DFT results

| Compound | Space group | Case | experiment | Functional | Remark | Result |
|---|---|---|---|---|---|---|
| Mo2PtCo5 | Amm2 | - | - | DFT (r2SCAN) | - | 589 nm reflectivity 68.33 %; n(193 nm) 1.069 |
| K2RuCl6 | P-3m1 | - | - | DFT (r2SCAN) | - | 589 nm reflectivity 12.93 %; n(589 nm) 1.901; extinction coefficient at 589 nm 0.564; n(193 nm) 0.949; extinction coefficient at 193 nm 0.640 |
| CdOsBr6 | R-3, No. 148 | - | - | DFT (r2SCAN) | - | 589 nm reflectivity 17.51 %; n(589 nm) 2.349; extinction coefficient at 589 nm 0.418; n(193 nm) 1.652; extinction coefficient at 193 nm 0.887 |
| pyrite palladium diselenide | - | 4 GPa | - | rMS-RPBEl | - | 589 nm reflectivity 43.31 %; n(589 nm) 2.276; extinction coefficient at 589 nm 2.308; n(193 nm) 1.636; extinction coefficient at 193 nm 1.256 |
| ZrAu5Ag2 | I4/mmm, No. 139 | - | - | DFT (PBEsol) | - | 589 nm reflectivity 56.90 %; extinction coefficient at 193 nm 1.716 |
| V2Ni7 | C2/m, No. 12 | constrained to the Ta2Ni7 lattice | - | DFT (PBEsol) | - | 589 nm reflectivity 70.59 %; n(589 nm) 2.955; extinction coefficient at 589 nm 4.954; n(193 nm) 0.954; extinction coefficient at 193 nm 2.129 |
| B4P2BiSb | P3m1 | - | - | DFT (PBEsol) | - | 589 nm reflectivity 33.28 %; n(589 nm) 3.718; extinction coefficient at 589 nm 0.175; n(193 nm) 1.641; extinction coefficient at 193 nm 3.224 |
| AgCuSe2 | P21/c | - | - | DFT (PBEsol) | - | 589 nm reflectivity 55.35 %; n(589 nm) 1.764; extinction coefficient at 589 nm 2.857; n(193 nm) 1.447; extinction coefficient at 193 nm 1.826 |
| MgHg3Se2Te2 | Cmm2 | on the lattice of MgCd3Se2Te2 | - | DFT (PBEsol) | - | 589 nm reflectivity 34.84 %; n(589 nm) 3.296; n(193 nm) 1.682; extinction coefficient at 193 nm 2.181 |
| Hg8S3O2SeTe2 | Pmm2, No. 25 | - | - | DFT (PBEsol) | - | 589 nm reflectivity 29.12 %; n(589 nm) 2.813; n(193 nm) 1.594; extinction coefficient at 193 nm 1.680 |
| Al4GaN4As | I-4m2, No. 119 | +3% axial strain along [001] at fixed cross-section | - | DFT (r2SCAN) | doubtful | 589 nm reflectivity 6.966 %; n(589 nm) 1.683; extinction coefficient at 589 nm 0.193 |
| ZrTiNi2Au2Al2 | P3m1, No. 156 | - | - | DFT (r2SCAN) | - | 589 nm reflectivity 50.94 %; n(589 nm) 3.969; extinction coefficient at 589 nm 2.769; n(193 nm) 1.603; extinction coefficient at 193 nm 2.176 |
| Zr4NiPt3Ge4 | Pm, No. 6 | - | - | DFT (r2SCAN) | - | 589 nm reflectivity 49.22 %; n(589 nm) 3.809; extinction coefficient at 589 nm 2.622; n(193 nm) 1.982; extinction coefficient at 193 nm 2.173 |
| CoNi7 | Fm-3m, No. 225 | -0.5% equibiaxial strain in (001) | - | DFT (PBEsol) | - | 589 nm reflectivity 69.04 %; n(589 nm) 2.428; extinction coefficient at 589 nm 4.428; n(193 nm) 1.032; extinction coefficient at 193 nm 2.160 |
| NbFeGa5 | P4/mmm, No. 123 | constrained to the ZrFeGa5 lattice | - | DFT (PBEsol) | - | 589 nm reflectivity 48.51 %; n(589 nm) 3.168; extinction coefficient at 589 nm 2.691; n(193 nm) 1.109; extinction coefficient at 193 nm 2.959 |
| CaRhAs | P42/mmc | - | - | DFT (PBEsol) | doubtful | 589 nm reflectivity 55.82 %; n(589 nm) 1.204; extinction coefficient at 589 nm 2.458; n(193 nm) 1.643 |
| InGaAs2 | Cmmm, No. 65 | - | - | DFT (PBEsol) | - | 589 nm reflectivity 72.45 %; n(589 nm) 3.132; extinction coefficient at 589 nm 5.330; n(193 nm) 0.504; extinction coefficient at 193 nm 2.371 |
| Cr4NiGaC2 | P-6m2, No. 187 | - | - | DFT (r2SCAN) | - | 589 nm reflectivity 59.16 %; n(589 nm) 3.338; extinction coefficient at 589 nm 3.725; n(193 nm) 1.868; extinction coefficient at 193 nm 2.930 |
| Hf2Ni3Si4 | P-3m1, No. 164 | - | - | DFT (PBEsol) | - | 589 nm reflectivity 51.81 %; n(589 nm) 4.118; extinction coefficient at 589 nm 2.826; n(193 nm) 1.468; extinction coefficient at 193 nm 2.690 |
| Ti2Co8Zn3InGa2 | I4/mmm | on the lattice of Ti2Rh8Zn3InGa2 | - | DFT (PBEsol) | - | 589 nm reflectivity 55.16 %; n(589 nm) 3.046; extinction coefficient at 589 nm 3.286; n(193 nm) 1.487; extinction coefficient at 193 nm 2.339 |
| Ta6Bi2P | P-62m | - | - | DFT (r2SCAN) | - | 589 nm reflectivity 62.97 %; n(589 nm) 3.203; extinction coefficient at 589 nm 4.115; n(193 nm) 1.804; extinction coefficient at 193 nm 2.371 |
| hexagonal tantalum disilicide | - | - | refractive index = 3.607 | DFT (r2SCAN) | - | 589 nm reflectivity 49.03 %; n(589 nm) 4.962; extinction coefficient at 589 nm 1.843; n(193 nm) 2.144; extinction coefficient at 193 nm 3.465 |
| Cr3RuAl4 | P4/mmm, No. 123 | - | - | DFT (PBEsol) | - | 589 nm reflectivity 52.15 %; n(589 nm) 3.270; extinction coefficient at 589 nm 3.017; n(193 nm) 2.691; extinction coefficient at 193 nm 1.907 |
| ZrNi2P2 | I4/mmm | - | - | MS-PBEl | - | 589 nm reflectivity 52.30 %; n(589 nm) 3.110; extinction coefficient at 589 nm 3.031; n(193 nm) 2.263; extinction coefficient at 193 nm 2.213 |